First-principles data

hexagonal NiTe by r2SCAN => D_calc 8.33 g/cm³, energy above the lowest-energy combination of other phases 47 meV atom⁻¹, cohesive energy 3.60 eV/atom, D(E_F) 0.61 per eV per atom [measured: density = 8.08 g/cm³ (NiAs type, powder, pycnometry), cohesive energy = 660 kJ/mol (heats of formation)]
orthorhombic Ho2TeSe2 (Fddd) by r2SCAN+rVV10 => D_calc 6.82 g/cm³, energy above the lowest-energy combination of other phases 7 meV atom⁻¹
rhombohedral TlAsTe2 (R3m) by r2SCAN+rVV10 => D_calc 7.30 g/cm³, energy above the lowest-energy combination of other phases 23 meV atom⁻¹, cohesive energy 2.72 eV/atom
triclinic Ca2V2O7 (P-1) by r2SCAN => D_calc 3.38 g/cm³, energy above the lowest-energy combination of other phases -46 meV atom⁻¹, cohesive energy 6.05 eV/atom
SbSe2 (C2/m) by r2SCAN+rVV10 => D_calc 5.27 g/cm³, energy above the lowest-energy combination of other phases 25 meV atom⁻¹, cohesive energy 2.95 eV/atom
tetragonal ZrNi15Sb4 (P4/mmm) by r2SCAN => D_calc 9.58 g/cm³, energy above the lowest-energy combination of other phases 54 meV atom⁻¹, cohesive energy 4.41 eV/atom, D(E_F) 0.75 per eV per atom
monoclinic LaBi3Te6 (C2/m) by r2SCAN => D_calc 6.70 g/cm³, energy above the lowest-energy combination of other phases 39 meV atom⁻¹, cohesive energy 3.08 eV/atom
orthorhombic BaGe2O5 (Cmce) by r2SCAN => D_calc 6.13 g/cm³, energy above the lowest-energy combination of other phases 29 meV atom⁻¹, cohesive energy 5.24 eV/atom
tetragonal Mn3Co4Ge (P4/mmm) by r2SCAN => D_calc 8.56 g/cm³, energy above the lowest-energy combination of other phases 35 meV atom⁻¹, cohesive energy 4.24 eV/atom, D(E_F) 0.50 per eV per atom
α-GeS by rev-vdW-DF2 => D_calc 4.16 g/cm³, energy above the lowest-energy combination of other phases -82 meV atom⁻¹ [measured: density = 4.24 g/cm³ (orthorhombic, single crystal, calculated from X-ray cell)]
triclinic Bi8MoAs7S24 (P1) by r2SCAN+rVV10 => D_calc 5.36 g/cm³, energy above the lowest-energy combination of other phases 89 meV atom⁻¹, cohesive energy 3.33 eV/atom
Nb2Sn (P42/mnm) by r2SCAN => D_calc 8.84 g/cm³, energy above the lowest-energy combination of other phases 89 meV atom⁻¹, cohesive energy 5.49 eV/atom, D(E_F) 0.88 per eV per atom